First-principles data

Calculations on RuPt (space group Pmma) (on the lattice of FePt) with HSE06 yield a density of states within about 0.4 eV of the Fermi level of 1.125 states/eV per atom.